Calculated properties

The reaction O-BCl2* + H2 → O-BHCl* + HCl (co-reactant's ligand exchange; following O-H* + BCl3 → O-BCl2* + HCl; the grafted B is bonded to one O of the surface) on α-cristobalite SiO$_2$(101) surface with 4.9 single silanol groups/nm² (cell area 1.63 nm²) was studied in r2SCAN+rVV10, where its equilibrium length of the product's newly created B-H bond equals 1.19 angstrom.

the reaction Ti(CH3)2Cp2(g) + 1/3 Si3H8(g) → TiSi(s) + 16/7 CpH(g) + 4/3 H2(g) + 4/7 CH4(g) was studied in rev-vdW-DF2 (remark: this method missed its lab check, putting depositions too far uphill), where its ZPE-uncorrected reaction energy (electronic energies only) equals 0.45 eV, its reaction free energy at 200 °C with each gas at 1 bar equals -1.44 eV, its reaction free energy at 300 °C with each gas at 1 bar equals -1.81 eV and its reaction free energy at 400 °C with each gas at 1 bar equals -2.16 eV.

A Nb atom occupying an Al lattice site in CuAu-ordered Ga$_{0.5}$Al$_{0.5}$As (P$\bar{4}$m2) (ordered phase of the alloy) was studied in r²SCAN (remark: the spin is unsure), where its N$_{unpaired}$ (q = +2) equals 0.0, its N$_{unpaired}$ (q = +1) equals 1, its N$_{unpaired}$ (q = 0) equals 2, its m$_{loc}$(Nb), q = +1, PAW-sphere projection equals 0.71 Bohr magnetons and its m$_{loc}$(Nb), q = 0, PAW-sphere projection equals 1.32 Bohr magnetons.

A W atom (bonded to O and 4 Cl, and to 2 Rh of the surface) of intact adsorbed WOCl4 on bare Rh(111) (coverage 1.01 per nm²) was studied in r2SCAN ΔSCF on r2SCAN+rVV10 geometries (remark: its lab check passed, but had no case like this; partly dissociated, with a bond stretched by over 18%; its calibration, in a metal, may not carry over; at best metastable, as a reacted form is lower; less sure for a transition metal in a compound), where its E$_B$(W 4f7/2) (E$_F$ = 0, calibrated to one experimental line) equals 33.08 eV.

Within HSE06, a Ge monovacancy near the interface between HfO$_2$ and Ge(001) (in Ge, d = 3.2 Å from interface 1 (top Ge(001) face/HfO$_2$), site CN = 4 (Ge)) (remark: one site in one model; this method missed its lab check) is found to have a Fermi contact coupling of 73Ge at the atom carrying the most spin, charge state +1 of -187.5 MHz.

Within ωB97M-V/SMD//B3LYP-D4, the first intermediate along the reaction coordinate for breaking the Si-N bond of Si(NH$_2$)$_2$(OH)-NHSiH$_3$ (a cluster representing silicon nitride) with OH⁻ in aqueous medium (6 further explicit waters, etchant at 1 mol/L, associative path; at this point: adduct) is found to have a Wiberg index of the scissile Si–N bond to the leaving group of 0.68, an IAO charge on the central Si atom of 1.73 e and a leaving-nitrogen IAO charge of -1.16 e.

The reaction Si-O + H2S → Si-SH + H-O of one molecule with one Si-O bond in amorphous Si2N2O (at one 1.64 Å bond picked as typical, with the attacked Si bonded to 1 O and 3 N, and the leaving O to 2 Si at an angle of 133° to the bond) was studied in transition-state theory on r2SCAN+rVV10 (remark: not checked against measurements; a learned potential made the glass; other bonds change too; may be several orders of magnitude too high; the attacked bond doesn't fully break; no tunnelling or back reaction), where its log10 of the reaction rate per bond in s⁻¹ at 25 °C, in equilibrium with the gas at 1 bar equals -61.1.

rhodium interstitial in amorphous Zr$_2$Al$_2$O$_7$ (charge state q = +3, electron chemical potential at midgap, average over the cells' most stable sites) was studied in r2SCAN+rVV10 on r2SCAN geometries (remark: not checked against measurements; a learned potential made the glass), where its solution energy relative to bulk Rh equals 3.12 eV and its solution energy relative to a free Rh atom equals -2.67 eV.

Within transition-state theory with Eckart tunneling on r2SCAN-D4//ωB97X-D3(BJ), the ligand exchange Ni(acac)2 + SiCl$_4$ → Ni(acac)Cl + SiCl$_3$OC(CH$_3$)(CHC(CH$_3$)(O)) in the gas phase (acac: acetylacetonate) (remark: not checked against measurements; a ground state's spin is unsure; overstated, as the saddle lies below the reactants) is found to have a decadic logarithm of the reaction rate constant in cm³ per molecule per second at 100 °C in the high-pressure limit of -16.9, a decadic logarithm of the reaction rate constant in cm³ per molecule per second at 200 °C in the high-pressure limit of -16.7, a decadic logarithm of the reaction rate constant in cm³ per molecule per second at 300 °C in the high-pressure limit of -16.5 and a decadic logarithm of the reaction rate constant in cm³ per molecule per second at 400 °C in the high-pressure limit of -16.4.

Within rev-vdW-DF2, SiH$_3$SiH$_2$ adsorbed on (112)-oriented, Si-terminated tetragonal MoSi$_2$ after prior adsorption of 6.5 Br atoms/nm² (supercell area of 1.24 nm²) (remark: the surface itself rearranges; the layer rearranges into a higher form than its reference, and a lower one may exist; the layer has a lower arrangement that the search missed) is found to have a net Bader charge of the adsorbate of 0.14 e, a Δφ on adsorption of -0.27 eV and a highest harmonic wavenumber of the adsorbate of 2179 1/cm.

an N dangling bond (backed by two Si) with O in place of the N near the interface of Si3N4 on Si(001) (0.4 Å into the amorphous Si3N4 from interface 1) was studied in HISS (remark: one site in one model; shallow levels aren't counted), where its charge state stable for all Fermi levels in the Si band gap equals 0.00 e.

Within HSE06 on r2SCAN geometries, an O atom (bonded to 2 In and 1 Ga; 3.39 Å from the defect) at an O vacancy holding two H (charge 0; as two H on metals; the missing O was bonded to 4 In; nearest metals In at 2.1 Å, In at 2.2 Å, In at 2.4 Å, In at 2.6 Å and In at 3.8 Å) in amorphous In-Ga-Zn-O (In:Ga:Zn = 3:1:1) (remark: such values missed their lab check; a learned potential made the glass; the structure isn't a minimum in HSE06) is found to have a ¹⁷O NMR quadrupolar coupling parameter C_Q of 5.54 MHz.

Within transition-state theory with Eckart tunneling on ωB97M-V//ωB97X-D3(BJ), the gas-phase ligand exchange Ir(cod)Cp + Al(CH3)3 → Ir(CH3)(cod) + Al(CH3)2Cp (cod: 1,5-cyclooctadiene) (remark: not checked against measurements; in ωB97M-V at 300 °C it's limited by the products' separation, so only an upper bound; part of the path wasn't followed, so the barrier may be higher) is found to have a decadic logarithm of the reaction rate constant in cm³ per molecule per second at 100 °C in the high-pressure limit of -33.9, a decadic logarithm of the reaction rate constant in cm³ per molecule per second at 200 °C in the high-pressure limit of -28.4, a decadic logarithm of the reaction rate constant in cm³ per molecule per second at 300 °C in the high-pressure limit of -24.9 and a decadic logarithm of the reaction rate constant in cm³ per molecule per second at 400 °C in the high-pressure limit of -22.4.

An Al atom occupying a B lattice site neighboring a C atom occupying a B lattice site in hexagonal boron nitride (at the measured lattice, charge +1, atom: N with 1 C at 1.33 Å, 1 B at 1.46 Å and 1 Al at 1.80 Å, 1.3 Å from the defect) was studied in HSE06 ΔSCF on r2SCAN geometries (remark: such values missed their lab check), where its N 1s core-level shift (CLS) referenced to the ideal bulk crystal equals 1.41 eV.

Within RPBE-D3(0) on r2SCAN+rVV10 geometries, one H atom on suspended monolayer hexagonal BN with a tetravacancy of one B and its three bonded neighbours (as landed) (remark: bonds of the sheet break open) is found to have a total magnetization of 1 Bohr magnetons.

A Zn atom (bonded to 4 O; 4.00 Å from the defect) at an O vacancy (charge 0; the missing O was bonded to 4 Zn; nearest metals Zn at 1.5 Å, Zn at 1.6 Å, Zn at 1.7 Å, Zn at 2.9 Å and Zn at 3.2 Å) in amorphous In-Ga-Zn-O (In:Ga:Zn = 5:1:6) was studied in r²SCAN (remark: not checked against measurements; a learned potential made the glass; with the core hole its sign may differ), where its initial-state contribution to the Zn 1s binding energy shift from the average over Zn atoms in the defect-free film equals 0.26 eV and its Zn 1s BE shift (initial state only, same atom, defective minus pristine) equals 0.11 eV.

An N atom (bonded to H, C and Si, and to Si of the surface) of intact adsorbed SiH2(NHtBu)2 on clean C54-TiSi$_2$(001) (at a coverage of 0.64/nm²) was studied in RPBE ΔSCF on r2SCAN+rVV10 geometries (remark: its lab check passed, but had no case like this; the thin slab distorts; the surface is metastable, as it has a lower form; at best metastable, as a reacted form is lower), where its E$_B$(N 1s) (E$_F$ = 0, calibrated to one experimental line) equals 399.12 eV.

The Nb–vacancy pair in fcc nickel (in the energetically most favorable arrangement on its migration route) was studied in RPBE, where its on-site magnetic moment of the solute equals -0.2 Bohr magnetons and its defect-induced change in total magnetic moment equals -4.9 Bohr magnetons.

Within PBEsol, a 5-atom Fe cluster on β-Si$_3$N$_4$(10$\bar{1}$0) with 4.5 NH$_2$ and 4.5 NH per nm² (without surface reaction) (remark: the same calculation in r2SCAN+rVV10 missed its lab check; may include a change of the surface itself; the flat form isn't level) is found to have an E$_{upright}$/heaped − E$_{flat}$ of -2.13 eV.

An O atom (bonded to 1 In and 2 Ga; 2.55 Å from the defect) at interstitial H (charge +1; as a hydroxyl; nearest metals Ga at 2.2 Å, Ga at 2.4 Å, Ga at 2.7 Å, Ga at 2.7 Å and Ga at 2.8 Å) in amorphous In-Ga oxide (In:Ga = 1:2) was studied in r²SCAN (remark: not checked against measurements; a learned potential made the glass; includes a lasting rearrangement of the glass; without the cell's charged background, about 0.2 eV higher per unit of positive charge; with the core hole its sign may differ), where its initial-state contribution to the O 1s binding energy shift from the average over O atoms in the defect-free film equals 0.09 eV and its O 1s BE shift (initial state only, same atom, defective minus pristine) equals 0.07 eV.

the gas-phase proton-transfer reaction RhH$_2$F$_4$ + H$_2$ → RhH$_3$F$_3$ + HF was studied in PBE0-D3(BJ)//ωB97X-D3(BJ) (remark: the same calculation in ωB97M-V missed its lab check on transition metals' reaction enthalpies; a species has a lower, rearranged form; a species is a high-lying quartet, not what would really form), where its enthalpy of reaction at 298 K equals -144.7 kJ mol⁻¹.

Within HSE06, a C atom occupying an O lattice site neighboring a Zr atom occupying a Hf lattice site in monoclinic hafnium oxide (P2$_1$/c) (charge +1, spin 1/2, on the O site with 3 Hf at a mean 2.08 Å, about C1 symmetry, nucleus: Zr with 6 O at 2.08 to 2.22 Å and 1 C at 2.14 Å, part of the defect, 2.14 Å from the atom with the most spin) (remark: the isotropic part lacks core polarization) is found to have an axial hyperfine parameter b of ⁹¹Zr (defined by A∥ = a + 2b) of -2.27 MHz.

SiH$_3$(ads) on (Co,Si)-terminated CoSi(100) with CH$_3$(ads) already present at 6.8 nm⁻² (supercell area of 1.17 nm²) was studied in RPBE//rev-vdW-DF2 (remark: the same calculation in rev-vdW-DF2 missed its lab check on clean surfaces), where its reaction energy of formation from gaseous SiH$_4$ and gaseous H$_2$ equals 0.19 eV and its change in adsorbate binding energy from the clean surface (positive = weakened, negative = strengthened) equals 0.84 eV.

The band of the C-H stretch of CH3 bonded to N (the higher in wavenumber of 2 such; one mode per cell) at the reacting site after the step Ge-H* + Hf(NEtMe)4 → Ge-NEtMe* + HfH(NEtMe)3 on Ge(100)-(2×1), with one H on each dimer atom (1.3 nm² cell) was studied in rev-vdW-DF2 (remark: not checked against measurements; the product may have lower forms), where its IR intensity per cell with the field normal to the surface equals 23 km/mol.